Simulation summary

crystal  functional  remark  energy at the lower step edge relative to the terrace [eV]
single Au adatom at an A step (with a square microfacet) of Mg(0001)  RPBE  the adatom is metastable, as it's lower once it enters or rearranges the surface  -0.688
isolated Co(ads) at step B (triangular microfacet) of Au(111)  r2SCAN+rVV10  -  -0.783
single Hf adatom at a densely packed step edge of Cu(100)  PBEsol  the adatom is metastable, as it's lower once it enters or rearranges the surface  -0.852
a single Co adatom at an A step (with a square microfacet) of Rh(111)  r2SCAN+rVV10  the slab's magnetism may be an artefact  -1.013
a single Pd adatom at a B step (with a triangular microfacet) of Ag(111)  RPBE  -  -0.586
single Rh adatom at an A step (with a square microfacet) of Pt(111)  PBEsol  functionals disagree on its spin  -1.251
single Pt adatom at an A step (with a square microfacet) of Os(0001)  RPBE  -  -1.153
a single Bi adatom at an A step (with a square microfacet) of Hf(0001)  RPBE  the slab's magnetism may be an artefact  -0.495
a single Pt adatom at a close-packed step of Al(100)  r2SCAN+rVV10  -  -2.358
single In adatom at a densely packed step edge of Ta(110)  r2SCAN+rVV10  the program warned about an electronic state; the slab's magnetism may be an artefact  -0.815
single Cr adatom at an A step (with a square microfacet) of Ir(111)  r2SCAN+rVV10  -  -1.198
single Pd adatom at a densely packed step edge of Mo(110)  RPBE  -  -0.259
a single Ti adatom at a close-packed step of Nb(110)  PBEsol  functionals disagree on its spin  -1.131